Simulation summary

Crystal	Symmetry	Case	Theory	Remark	Magnetic moment [Bohr magnetons per atom]
Rb₂MgMnF₆	P4/mmm, No. 123	-	DSH	not the ground state	0.50
Co5Al7	Amm2	+3% shear strain between [100] and [010]	PBEsol	-	0.06
Fe3Ni5	P4/mmm	on the lattice of Pt3Ni5	r2SCAN	-	1.61
MnRhCoSi	F-43m, No. 216	biaxial ε∥ = -2%, (001) plane	WC	-	1.23